Computed values

α-AsS, +3.6% shear deformation between [010] and [001]
functional: PBE0@PBE
calculated smallest valence-to-conduction band gap at the same k-point: 3.195 eV

hexagonal MoReS4 [P-6m2, #187], same cell size and shape as MoReSe4
functional: vdW-DF
density of states within about 0.2 eV of the Fermi energy: 0.447 states/eV per atom

monoclinic Cr3Se4 [C2/m, #12], ε_[010] = -1%, uniaxial
functional: LDA
density of states within about 0.2 eV of the Fermi energy: 0.419 states/eV per atom
near-EF spin polarization: 16.08 %
largest local magnetic moment (spin contribution): 3.341 μB
strain energy per atom: 0.614 meV per atom
stress along the uniaxial loading direction (positive for tension): -1.099 GPa
experimental value: unstrained Cr3Se4 (C2/m): ordered moment = 3 μB (for Cr, 4.2 K, Cr II site)

FeMoSi2 [P21], +4.5% shear strain between [010] and [100]
functional: PBEsol
avg. NN distance rNN: 2.330 Å
distance from iron to the closest atom in its first coordination shell: 2.243 Å
distance from Fe to its farthest first-shell neighbor: 2.944 Å

trigonal CaCd2As2 [P-3m1, #164], biaxial ε∥ = +1.5%, (0001) plane
functional: PBE
lowest optical phonon frequency at Γ (imaginary shown as negative): 60.81 1/cm

rhombohedral PbMg2I6 [R3m, #160]
functional: PET-MAD-S 1.6+D3(BJ) (machine-learned potential)
atomic volume: 36 A^3/atom

orthorhombic Er2Fe5Pb [Cmcm, #63]
functional: PBE
atomic volume: 18 A^3/atom

monoclinic SnGe3Si2N8 [Pm, #6], biaxial ε∥ = +1%, (010) plane
functional: HSE06@PBE
calculated smallest valence-to-conduction band gap at the same k-point: 3.129 eV